Within r²SCAN, tetragonal Nd<sub>2</sub>MgNi<sub>2</sub> (#127) (remark: 4f moments left out) is found to have a net magnetization of 0.00 μ_B/atom.
Within r²SCAN, rhombohedral Ga<sub>4</sub>V<sub>7</sub>O<sub>16</sub> (#166) (remark: the magnetic order is undecided) is found to have a largest atom-resolved magnetic moment of 1.46 μB, a spontaneous magnetization of 0.00 T and a Fermi-level spin polarization magnitude of 0.00 %.
orthorhombic Sr<sub>3</sub>PtO<sub>4</sub> (#51) was studied in HSEsol, where its computed direct gap E<sub>g</sub>^dir equals 2.41 eV, its computed energy gap including spin-orbit interaction equals 2.16 eV, its crystallographic density D<sub>x</sub> equals 7.05 g/cm^3 and its ΔE vs. competing phases equals 0 meV atom⁻¹.
Within r²SCAN, Sc2Hf4Ta2C7 (R-3m) is found to have a net magnetization of 0.00 μ_B/atom.
Within r²SCAN, Ag8Sb6O19 (I23) is found to have a computed band gap E<sub>g</sub> of 0.00 eV.
Within r2SCAN+U, Sr39NdCu15HgO64 (P1) is found to have a crystallographic density D<sub>x</sub> of 5.57 g/cm^3 and a ΔE vs. competing phases of 51 meV atom⁻¹.
Within r²SCAN, Be49C17N10 (Cm) is found to have a modulus of rigidity (G) of 219 GPa and a modulus of elasticity in tension of 486 GPa.
Within PBEsol, BaSrScGaSnO3 (P4/nmm) is found to have a cell volume per atom of 18.4 Å3/atom.
tetragonal CdBeTe<sub>2</sub> (#122) was studied in r2SCAN+rVV10, where its crystallographic density D<sub>x</sub> equals 5.63 g/cm^3, its ΔE vs. competing phases equals 18 meV atom⁻¹ and its cohesive energy E<sub>c</sub> equals 3.03 eV atom⁻¹.
triclinic GdYBi<sub>22</sub>Cu<sub>8</sub>O<sub>48</sub> (#1) was studied in r2SCAN+U, where its cell volume per atom equals 14.7 Å3/atom.
Within r2SCAN+rVV10, rhombohedral Na<sub>2</sub>Hf(BO<sub>3</sub>)<sub>2</sub> (#148) is found to have a cell volume per atom of 10.9 Å3/atom.
Within r²SCAN, a (100) slab of rocksalt cadmium(II) oxide is found to have an E<sub>vac</sub> − E<sub>VBM</sub> of 4.98 eV.
Within HSE06, as a correction to r2SCAN+rVV10, the (21-31) surface of Zn2GeO4 (R-3) (against: CdTe) (remark: about 0.3 eV more on a face of like energy) is found to have an ionisation energy calculated with HSE06 of 8.28 eV and an EA (HSE06) of 4.21 eV.
A (001) slab of triclinic IrS<sub>2</sub> (iridium(IV) sulfide) (#2) was studied in r²SCAN, where its specific surface energy equals 0.07 J/m^2.
Within PBEsol, tetragonal HfPd<sub>2</sub>Zn<sub>2</sub> (#139) is found to have a modulus of rigidity (G) of 47 GPa and a modulus of elasticity in tension of 127 GPa.
Within r2SCAN+rVV10, rhombohedral Cd<sub>3</sub>SF<sub>4</sub> (#166) is found to have a shallow-donor binding energy in the hydrogenic effective-mass approximation of 34.9 meV, a donor Bohr radius of 17.8 angstrom and a static relative permittivity ε<sub>r</sub> screening a point charge of 11.5.